Simulation summary

amorphous SiO2 with 4.1 OH per nm², reaction OH* + toluidine → C7H8N* + H2O (toluidine = p-toluidine), 1.45 nm² cell by r2SCAN+rVV10 (remark: one patch of a glass that a learned potential made; the slab has a lower form) → d$_{TS}$(H–O) of the bond formed in the reaction 1.28 angstrom, d$_{TS}$(Si–N) of the bond formed in the reaction 1.84 angstrom, N–H separation at the saddle point for the bond that breaks 1.24 angstrom, Si–O separation at the saddle point for the bond that breaks 2.08 angstrom, lower bound on the imaginary frequency along the reaction coordinate at the transition state 1114 cm^-1, ZPE correction to the transition-state energy, relative to the separated reactants -0.03 eV